Calculations on an O atom (bonded to 2 In and 2 Zn; to 2 In and 1 Zn without the defect; 2.42 Å from the defect) at interstitial H (charge -1; as a hydroxyl; nearest metals Zn at 2.4 Å, Zn at 2.4 Å, In at 2.5 Å, Ga at 2.6 Å and In at 2.6 Å) in amorphous InGaZnO4 generated with a cooling rate of 270 K/ps with HSE06 on r2SCAN geometries (remark: such values missed their lab check; a learned potential made the glass; metals trap two of the electrons, and in HSE06 such forms are almost never as stable as charge +1) yield a ¹⁷O quadrupole coupling constant (C_Q) of 2.60 MHz.